{"compound": "VTaSe4", "space_group": "Cmmm", "system": "(100) surface, 8.7 Å film", "method": "DFT (PBE)", "net spin moment [μB/atom]": 0.30}
{"compound": "CoMnP", "space_group": "Pnma", "experiment": "saturation moment per atom 1 μB (approximate)", "method": "DFT (PBE)", "net spin moment [μB/atom]": 0.99}
{"compound": "FeBiI", "space_group": "Pmn21", "method": "DFT (PBEsol)", "net spin moment [μB/atom]": 0.55}
{"compound": "VPtSi", "space_group": "F-43m", "method": "revPBE", "net spin moment [μB/atom]": 0.33}
{"compound": "chromium arsenide", "system": "film with its surfaces parallel to the (010) planes, about 7 Å thick", "method": "DFT (PBE)", "net spin moment [μB/atom]": 1.38}
{"compound": "L12 Fe3Pd", "space_group": "Pm-3m", "method": "DFT (PBEsol)", "net spin moment [μB/atom]": 2.13}
{"compound": "Fe5PtNi4", "space_group": "Pmmm", "method": "r2SCAN meta-GGA", "net spin moment [μB/atom]": 1.78}
{"compound": "TiVS4", "space_group": "P2/m", "method": "PBE+D3(BJ)", "remark": "doubtful", "net spin moment [μB/atom]": 0.06}
{"compound": "TaV3Zr4C4N4", "space_group": "P3m1", "method": "DFT (PBE)", "net spin moment [μB/atom]": 0.13}
{"compound": "Ni5Ag2", "space_group": "C2/m", "system": "(100) surface, 15.3 Å film", "method": "DFT (PBE)", "net spin moment [μB/atom]": 0.40}
{"compound": "MgDy", "space_group": "Pm-3m", "method": "DFT (PBEsol)", "net spin moment [μB/atom]": 2.42}
{"compound": "TiIn", "space_group": "P-6m2", "system": "(11-20) surface, 7.7 Å film", "method": "DFT (PBEsol)", "net spin moment [μB/atom]": 0.21}
{"compound": "GdY5", "space_group": "Pm", "method": "DFT (PBEsol)", "net spin moment [μB/atom]": 1.33}
{"compound": "MgCd2Zn3O6", "system": "film with its surfaces parallel to the (10-10) planes, about 10 Å thick ({11-20} on the underlying hexagonal axes), with Cu for the outermost Cd", "method": "r2SCAN meta-GGA", "net spin moment [μB/atom]": 0.08}
{"compound": "manganese bismuth(10-10) surface", "space_group": "P63/mmc", "system": "3.7 Å film", "method": "WC", "net spin moment [μB/atom]": 1.80}
{"compound": "CoPt", "system": "film with its surfaces parallel to the (110) planes, about 11 Å thick, with Al for the outermost Pt", "method": "DFT (PBE)", "net spin moment [μB/atom]": 0.90}
{"compound": "NbV2MoO6", "space_group": "R3", "method": "DFT (PBE)", "remark": "doubtful", "net spin moment [μB/atom]": 0.30}
{"compound": "Co3Ni2", "space_group": "C2/m", "system": "(001) surface, 3.9 Å film", "method": "r2SCAN meta-GGA", "net spin moment [μB/atom]": 1.44}
{"compound": "ordered MnSb0.5As0.5", "space_group": "P-6m2", "method": "DFT (PBEsol)", "net spin moment [μB/atom]": 1.48}
{"compound": "cobalt aluminide(10-10) surface", "space_group": "R-3m", "system": "5.5 Å film", "method": "DFT (PBEsol)", "net spin moment [μB/atom]": 0.43}
{"compound": "PdNi(100) surface", "space_group": "C2/m", "system": "13.0 Å film", "method": "DFT (PBE)", "net spin moment [μB/atom]": 0.56}
{"compound": "Cd2MnS3", "space_group": "Imm2", "method": "PBE+U", "net spin moment [μB/atom]": 0.83}
{"compound": "CoNiCu", "space_group": "I4mm", "system": "(100) surface, 4.9 Å film", "method": "r2SCAN meta-GGA", "net spin moment [μB/atom]": 0.89}
{"compound": "ordered CrI0.5Cl2.5", "system": "isolated sheet", "method": "WC", "net spin moment [μB/atom]": 0.75}
{"compound": "chromium tantalate(110) surface", "space_group": "I41md", "system": "4.6 Å film", "method": "HSE06 hybrid DFT", "net spin moment [μB/atom]": 0.50}
{"compound": "FeCl2", "space_group": "R-3m", "system": "sheet, 2 layers", "method": "DFT (PBEsol)", "net spin moment [μB/atom]": 1.33}
{"compound": "CoNiBr4", "space_group": "C2/m", "method": "rev-vdW-DF2", "net spin moment [μB/atom]": 0.81}
{"compound": "Fe3PtNi2(100) surface", "space_group": "Cmmm", "system": "3.7 Å film", "method": "DFT-LDA", "net spin moment [μB/atom]": 1.78}
{"compound": "WCo2", "space_group": "Fd-3m", "method": "rVV10", "remark": "doubtful: the result may owe much to the strain of another method's geometry", "net spin moment [μB/atom]": 0.03}
{"compound": "L12 Pd3Fe(111) surface", "system": "4.4 Å film", "method": "DFT (PBEsol)", "net spin moment [μB/atom]": 1.02}
{"compound": "MoFePtNi", "space_group": "P4mm", "system": "(110) surface, 7.6 Å film", "method": "DFT (PBE)", "net spin moment [μB/atom]": 0.83}
{"compound": "YMnAl", "system": "film with its surfaces parallel to the (100) planes, about 10 Å thick (on the ordered crystal's own axes), with As for the outermost Al", "method": "DFT (PBE)", "net spin moment [μB/atom]": 0.80}